Se for Si in the film (site 4, with 4 Ti, 1 Ge and 1 Si as neighbours) at a contact of amorphous Ti0.50(Si,Ge)0.50 on Si0.5Ge0.5, wide sample 1 by r²SCAN (VASP, relaxed) => segregation energy relative to the bulk -2.72 eV, change in electron Schottky barrier height -0.0279 eV, dopant-induced volume change ΔV 7.31 Å³
substitutional P on Si site 1 (2 Ti and 3 Si neighbors) in layer 1 of the a-Ti$_{0.50}$(Si,Ge)0.50/Si$_{0.5}$Ge$_{0.5}$ interface (sample 16) by r²SCAN (VASP, relaxed) => segregation energy relative to the bulk -1.03 eV, change in electron Schottky barrier height -0.170 eV, dopant-induced volume change ΔV -1.13 Å³
Sn_Si defect at film site 3 of Si/a-Ti$_{0.50}$Si$_{0.50}$ interface sample 23 (coordination environment: 5 Ti, 2 Si) by PET-MAD (a learned potential, unrelaxed) => segregation energy relative to the bulk -0.352 eV
As-for-Si substitution in layer 2 of a-Ti$_{0.50}$Si$_{0.50}$/Si interface sample 11 (site 1, NN: 1 Ti + 4 Si) by PET-MAD (a learned potential, unrelaxed) => segregation energy relative to the bulk -0.019 eV
S-doped a-Ti$_{0.50}$Si$_{0.50}$/Si contact (wide-cell sample 9, dopant on Si site 8 in plane 4, with 4 Si neighbors) by r²SCAN (VASP, relaxed) => segregation energy relative to the bulk -0.598 eV, change in electron Schottky barrier height -0.533 eV, dopant-induced volume change ΔV 0.309 Å³
P-for-Si substitution in layer 1 of a-Co$_{0.50}$Si$_{0.50}$/Si interface sample 2 (site 3, NN: 4 Co + 2 Si) by r²SCAN (VASP, relaxed) => segregation energy relative to the bulk -0.617 eV, change in electron Schottky barrier height -0.083 eV, dopant-induced volume change ΔV -0.245 Å³
In-for-Si substitution at plane 2, site 3 (4-fold coordinated by Si) in a-Ti$_{0.33}$Si$_{0.67}$-on-Si contact sample 4 by HSE06 (our DFT code, unrelaxed) => segregation energy relative to the bulk -0.721 eV, change in electron Schottky barrier height 0.636 eV
Ga for Si in plane 5 (site 1, with 4 Si as neighbours) at a contact of amorphous Ti0.50Si0.50 on Si, sample 1 by r²SCAN (VASP, relaxed) => segregation energy relative to the bulk -0.556 eV, change in electron Schottky barrier height 0.823 eV, dopant-induced volume change ΔV 0.238 Å³
substitutional Sn on Si site 1 (3 Ti, 2 Ge and 1 Si neighbors) in plane 1 of the amorphous Ti$_{0.62}$(Si,Ge)0.38/Si$_{0.5}$Ge$_{0.5}$ interface (sample 3) by PET-MAD (a learned potential, unrelaxed) => segregation energy relative to the bulk -0.391 eV
C_Si defect at film site 1 of Si/a-Ti$_{0.50}$Si$_{0.50}$ interface sample 11 (coordination environment: 6 Ti, 2 Si) by PET-MAD (a learned potential, unrelaxed) => segregation energy relative to the bulk -0.0731 eV
Se-for-Si substitution at plane 1, site 1 (4-fold coordinated by Si) in a-Ti$_{0.50}$Si$_{0.50}$-on-Si contact sample 19 by r²SCAN (VASP, relaxed, k points: 4) => segregation energy relative to the bulk -1.23 eV, change in electron Schottky barrier height -0.0884 eV, dopant-induced volume change ΔV 7.11 Å³
Sb in a void of the film (site 1, with 1 Ti and 8 Si as neighbours) at a contact of amorphous Ti0.50Si0.50 on Si, sample 1 by r²SCAN (VASP, relaxed, spin orbit: False) => segregation energy relative to the bulk -0.398 eV, change in electron Schottky barrier height 0.000826 eV, dopant-induced volume change ΔV 17.6 Å³